Computed values

Q: What does r2SCAN give for Au2Pd [I4/mmm, no. 139]?
A: The permittivity at 633 nm (ε1) is -7.9 and the permittivity at 633 nm (ε2) is 15.

Task: estimate the r2SCAN+rVV10 result for Br6HTcTl [P1, no. 1].
Answer: energy above hull 52 meV/atom, cohesive energy 2.82 eV/atom, density 4.87 g/cm³ and formation energy with spin-orbit coupling -0.549 eV/atom

Task: estimate the r2SCAN+rVV10 result for PuSbI6 [C2].
Answer: effective density of valence states at 300 K 2.2e+21 per cm³, distance to the next valence band of its spin 0.14 eV and distance to the valence top of the other spin 0.46 eV

Task: estimate the r2SCAN result for Pt2Zn [Pnma, no. 62].
Answer: states at the Fermi level per eV per atom of its element (Pt 5d) 0.57 and states at the Fermi level per eV per atom of its element (Zn 3d) 0.009

Q: What does r2SCAN give for FeInSc4 [C2/c, no. 15]?
A: The field gradient Vzz (Fe) is -3.51 ×10²¹ V/m², the field gradient's asymmetry (Fe) is 0.03, the field gradient Vzz (In) is 8.71 ×10²¹ V/m², the field gradient's asymmetry (In) is 0.79, the quadrupole coupling size (In) is 163 MHz and the highest NQR line (In) is 25.7 MHz.

Q: What does r2SCAN give for LiSr2InGe2 [Pnma]?
A: The mean Bader basin volume (Li) is 4.2 Å³, the mean Bader basin volume (Sr) is 20.4 Å³, the mean Bader basin volume (In) is 28.6 Å³ and the mean Bader basin volume (Ge) is 39.0 Å³.

Task: estimate the r2SCAN result for LiRh2Zn3 [Cmmm, no. 65].
Answer: formation energy -0.46 eV/atom

Task: estimate the r2SCAN result for the 121Sb nuclear gamma resonance (NGR) spectrum of Ba3MgO9Sb2 [P-3m1, no. 164].
Answer: isomer shift against InSb (Sb) 7.86 mm/s, quadrupole coupling (Sb) -2.37 mm/s, field gradient Vzz (Sb) 5.40 ×10²¹ V/m² and field gradient's asymmetry (Sb) 0.00